formula; space group; case; theory; remark; result
nickel monoaluminide; #221; substitutional Ta on the Al sublattice at an anti-phase boundary on (110), R = 1/2[11̄1], after in-plane sliding away from the ideal structure; PBEsol on r²SCAN geometries; not checked against measurements; ΔE_seg (site adjacent to the fault plane, nearest position, negative = segregation favored) -0.175 eV
amorphous In-Ga oxide (In:Ga = 1:2); -; "In atom (neighbours O at 2.14, 2.17, 2.18, 2.19, 2.24 and 2.32 Å; nearest metal Ga at 3.10 Å; 4.77 Å from the defect) at an O vacancy holding one H (charge 0; as H on metal; the missing O was bonded to 2 In and 1 Ga; nearest metals Ga at 1.6 Å, In at 2.2 Å, In at 2.7 Å, Ga at 3.1 Å and Ga at 3.4 Å)"; r2SCAN; "not checked against measurements; a learned potential made the glass; this method's Ga and In couplings were 30 to 70% too small in two measured radicals; the isotropic part lacks core polarization; this form is never the stable one in HSE06"; "isotropic hyperfine parameter a for In-115 103 MHz; smallest-magnitude principal value of the ¹¹⁵In hyperfine tensor 101 MHz; principal value of A(¹¹⁵In) with the second-largest magnitude 101 MHz; largest-magnitude eigenvalue of the In-115 hyperfine matrix 109 MHz"
bare bixbyite Y₂O₃(111) surface; -; ligand transfer O* + SOCl2 → O-SOCl* + Cl*, which hands Cl to a top Y atom (originally bonded to 5 O), A = 1.94 nm² per surface cell; r²SCAN+rVV10; -; "length of the Cl–Y bond formed in the reaction, in the product geometry 3.11 Å; length of the S–O bond formed in the reaction, in the product geometry 1.56 Å"
SnS monolayer (SnS structure type); -; with -2% biaxial strain applied, after relaxing an initially polar structure; LDA; "not checked against measurements; it has no polar well"; "VBM relative to the vacuum level above -4.628 eV; conduction band edge E_c relative to the vacuum level on the upper side -3.544 eV"
the gas-phase dissociative electron attachment e⁻ + BMe2(NEt2) → BMe2⁻ + NEt2; -; -; r²SCAN-D4//ωB97X-D3(BJ); not checked against measurements; thermodynamic threshold (T = 0 K) 5.00 eV
SiH2(NHtBu)2 adsorbed on bare NiSi(010), in the setting Pnma, whose b is the shortest axis; -; 0.44 intact molecules per nm²; vdW-DF2; "the thin slab distorts; the surface is metastable, as it has a lower form"; shortest Si-Ni bond length between adsorbate and surface 2.32 Å
C substituting for Si close to the interface of SiO₂ with the polar 4H-SiC surfaces; -; in 4H-SiC, 5.8 Å from interface 1 on the Si face (0001) facing SiO₂, bonded to 4 C; HSE06; "one site in one model; this method missed its lab check"; A_iso(C1̄3) at the site of maximum spin density, q = +1 84.1 MHz
cubic gallium(III) arsenide; -; missing As atom, total spin moment of 0 μB in the +3 charge state and 1 μB in the +2 charge state; r2SCAN; "one charge is never the lowest (negative U); one charge would lose its carrier to a band; such barriers missed their lab check, and real ones can be far lower"; "classical activation energy for hole capture at charge +2, from the CC diagram 0.11 eV; Marcus barrier for valence-band hole capture by the +2 charge state 0.11 eV"